First-principles data

La2W2C3 (C2/m) / r2SCAN meta-GGA / average Bader volume of La: 20.7 Å³ / average Bader volume of W: 17.1 Å³ / average Bader volume of C: 13.3 Å³
Ir2Ni4Ca (I4/mmm) / r2SCAN meta-GGA (remark: metallic, and in good metals electrons carry most of the heat) / Pugh ratio (K/G): 2.20 / speed of sound (longitudinal): 5.10 km/s / transverse elastic wave velocity vt: 2.71 km/s / Debye-averaged speed of sound: 3.03 km/s / Debye temperature: 377 K / minimum lattice thermal conductivity: 1.0 W/(m K)
CsLiHfF6 (P-31c) / HSE06 hybrid DFT / calculated minimum vertical gap between the valence and conduction bands: 9.12 eV / calculated band-gap energy (incl. SOC): 9.07 eV / calculated direct band gap with SOC: 9.07 eV
C20H14O4 (P-1) / r2SCAN+rVV10 / average Bader volume of C: 9.5 Å³ / average Bader volume of H: 6.5 Å³ / average Bader volume of O: 16.4 Å³
Zr2Se3 (C2/c) / r2SCAN meta-GGA / C46: 26.1 GPa
MgCa2Ge2O7 (P-42_1m) / HSE06 hybrid DFT / calculated bandgap energy: 5.40 eV
Al4Au2Hf3 (C2/m) / r2SCAN meta-GGA / CIE 1976 lightness: 76 / CIE a*: 1 / CIELAB b*: 3 / C*ab: 3
Pd2Ca2As (Immm) / r2SCAN meta-GGA / C11: 161 GPa / C12: 72.0 GPa / C13: 31.0 GPa / C22: 161 GPa / C23: 36.4 GPa / C33: 120 GPa
Pt5RhNi4 (P4/mmm) / r2SCAN meta-GGA / ΔHf: -0.11 eV/atom
Sr3Zr2O7 (I4/mmm) / r2SCAN meta-GGA / B0: 140 GPa
Al6Ga2Ni (Immm) / r2SCAN meta-GGA / Ni 3d orbital occupancy per atom: 8.9 / barycentre of the filled part of the Ni 3d band referenced to the Fermi energy: -3.02 eV / Ga 4s orbital occupancy per atom: 1.0 / barycentre of the filled part of the Ga 4s band referenced to the Fermi energy: -7.56 eV / Ga 4p orbital occupancy per atom: 2.6 / barycentre of the filled part of the Ga 4p band referenced to the Fermi energy: -3.84 eV
Rb3As2 (C2/c) / HSE06 hybrid DFT / largest absolute integrated magnetization in any As atomic sphere: 0.16 μ_B
Sn2Al3PdMg3 (P-62m) / r2SCAN meta-GGA / reflectivity (450 nm): 65 % / reflectivity (550 nm): 61 % / reflectivity (633 nm): 69 % / reflectivity (650 nm): 70 %
SrLaCuSe3 (Cmcm) / r2SCAN+rVV10 / energy separation between the two highest valence bands: 0.00 eV
C10H10F2O6 (P-1) / r2SCAN+rVV10 / C 2p orbital occupancy per atom: 2.5 / C 2p-band center vs. VBM (occupied states): -5.04 eV / H 1s orbital occupancy per atom: 0.7 / H 1s-band center vs. VBM (occupied states): -4.75 eV / O 2p orbital occupancy per atom: 4.5 / O 2p-band center vs. VBM (occupied states): -3.84 eV
Sn3Ag4Te8 (R-3m) / r2SCAN+rVV10 / DOS at EF with SOC: 0.38 per eV per atom